First-principles data

formula & space group & method & field gradient Vzz (N) [×10²¹ V/m²] & field gradient's asymmetry (N) & quadrupole coupling size (N) [MHz] & highest NQR line (N) [MHz] \\
\hline
Hf$_4$In$_2$CN & P-3m1 & r²SCAN & -0.46 & 0.00 & 0.227 & 0.170 \\